gas-phase protolysis MoO2Br2 + CH3CH(CH3)OH → MoO2(CH3CH(CH3)O)Br + HBr | transition-state theory with Eckart tunneling on ωB97M-V//ωB97X-D3(BJ) (remark: this method missed its lab check on rates) | log10 of the rate constant in cm³ molecule⁻¹ s⁻¹ (100 °C, high-pressure limit): -18.9 | log10 of the rate constant in cm³ molecule⁻¹ s⁻¹ (200 °C, high-pressure limit): -18.2 | log10 of the rate constant in cm³ molecule⁻¹ s⁻¹ (300 °C, high-pressure limit): -17.8 | log10 of the rate constant in cm³ molecule⁻¹ s⁻¹ (400 °C, high-pressure limit): -17.4
the gas-phase addition OsO4 + SiH4 → OsH(O)3(SiH3O) | transition-state theory with Eckart tunneling on PBE0-D3(BJ)//ωB97X-D3(BJ) (remark: not checked against measurements; may be far slower at low pressure) | log10 of the rate constant in cm³ molecule⁻¹ s⁻¹ (100 °C, high-pressure limit): -30.6 | log10 of the rate constant in cm³ molecule⁻¹ s⁻¹ (200 °C, high-pressure limit): -26.7 | log10 of the rate constant in cm³ molecule⁻¹ s⁻¹ (300 °C, high-pressure limit): -24.1 | log10 of the rate constant in cm³ molecule⁻¹ s⁻¹ (400 °C, high-pressure limit): -22.3
the gas-phase insertion Al(CH3)2Cl + SiH2 → Al(SiH2Cl)(CH3)2 | transition-state theory with Eckart tunneling on CCSD(T)//ωB97X-D3(BJ) (remark: the same calculation in ωB97M-V missed its lab check on rates; in ωB97M-V at 300 °C it's limited by collisions, so only an upper bound; overstated, as the saddle lies below the reactants; may be far slower at low pressure) | log10 of the rate constant in cm³ molecule⁻¹ s⁻¹ (100 °C, high-pressure limit): -9.3 | log10 of the rate constant in cm³ molecule⁻¹ s⁻¹ (200 °C, high-pressure limit): -9.3 | log10 of the rate constant in cm³ molecule⁻¹ s⁻¹ (300 °C, high-pressure limit): -9.2 | log10 of the rate constant in cm³ molecule⁻¹ s⁻¹ (400 °C, high-pressure limit): -9.2
gas-phase oxidative-addition pathway from NiCl2 + NH3 to NiH(NH2)Cl2 | transition-state theory with Eckart tunneling on PW6B95-D3(BJ)//ωB97X-D3(BJ) (ωB97X-V for some structures) (remark: the same calculation in ωB97M-V missed its lab check on rates; needs a change of spin, so may be far slower; may be far slower at low pressure; the pair may be trapped as a complex) | log10 of the rate constant in cm³ molecule⁻¹ s⁻¹ (100 °C, singlet path, high-pressure limit): -43.4 | log10 of the rate constant in cm³ molecule⁻¹ s⁻¹ (200 °C, singlet path, high-pressure limit): -36.9 | log10 of the rate constant in cm³ molecule⁻¹ s⁻¹ (300 °C, singlet path, high-pressure limit): -32.6 | log10 of the rate constant in cm³ molecule⁻¹ s⁻¹ (400 °C, singlet path, high-pressure limit): -29.6
silylation channel of the gas-phase NiCl2 + Si2H6 reaction leading to Ni(SiH3)Cl + SiH3Cl | transition-state theory with Eckart tunneling on PBE0-D3(BJ)//ωB97X-D3(BJ) (ωB97X-V for some structures) (remark: not checked against measurements) | log10 of the rate constant in cm³ molecule⁻¹ s⁻¹ (100 °C, high-pressure limit): -19.0 | log10 of the rate constant in cm³ molecule⁻¹ s⁻¹ (200 °C, high-pressure limit): -17.8 | log10 of the rate constant in cm³ molecule⁻¹ s⁻¹ (300 °C, high-pressure limit): -17.0 | log10 of the rate constant in cm³ molecule⁻¹ s⁻¹ (400 °C, high-pressure limit): -16.4
the gas-phase abstraction TiF4 + SiCl3 → TiF3 + SiCl3F | transition-state theory with Eckart tunneling on ωB97M-V//ωB97X-D3(BJ) (remark: not checked against measurements) | log10 of the rate constant in cm³ molecule⁻¹ s⁻¹ (100 °C, high-pressure limit): -19.0 | log10 of the rate constant in cm³ molecule⁻¹ s⁻¹ (200 °C, high-pressure limit): -18.0 | log10 of the rate constant in cm³ molecule⁻¹ s⁻¹ (300 °C, high-pressure limit): -17.3 | log10 of the rate constant in cm³ molecule⁻¹ s⁻¹ (400 °C, high-pressure limit): -16.8
gas-phase ligand-exchange reaction HfCl4 + SiH(CH3)3 → HfHCl3 + SiCl(CH3)3 | transition-state theory with Eckart tunneling on CCSD(T)//ωB97X-D3(BJ) (remark: not checked against measurements; its basis overbinds saddles with such heavy atoms, so the barrier is probably too low) | log10 of the rate constant in cm³ molecule⁻¹ s⁻¹ (100 °C, high-pressure limit): -28.6 | log10 of the rate constant in cm³ molecule⁻¹ s⁻¹ (200 °C, high-pressure limit): -25.7 | log10 of the rate constant in cm³ molecule⁻¹ s⁻¹ (300 °C, high-pressure limit): -23.7 | log10 of the rate constant in cm³ molecule⁻¹ s⁻¹ (400 °C, high-pressure limit): -22.4
addition channel of the gas-phase RuO4 + NH3 reaction leading to RuO2(NH2O)(OH) | transition-state theory with Eckart tunneling on PBE0-D3(BJ)//ωB97X-D3(BJ) (remark: not checked against measurements; part of the path wasn't followed, so the barrier may be higher; may be far slower at low pressure) | log10 of the rate constant in cm³ molecule⁻¹ s⁻¹ (100 °C, high-pressure limit): -23.4 | log10 of the rate constant in cm³ molecule⁻¹ s⁻¹ (200 °C, high-pressure limit): -21.2 | log10 of the rate constant in cm³ molecule⁻¹ s⁻¹ (300 °C, high-pressure limit): -19.7 | log10 of the rate constant in cm³ molecule⁻¹ s⁻¹ (400 °C, high-pressure limit): -18.6